DFT results

MnCo2Ga3 (space group P4/mmm, No. 123) by DFT (LDA) -> near-Fermi-level density of states (DOS, window half-width ≈ 0.2 eV) 0.470 states/eV per atom, degree of spin polarisation around EF -11.84 %, maximum atom-resolved spin moment 2.427 μ_B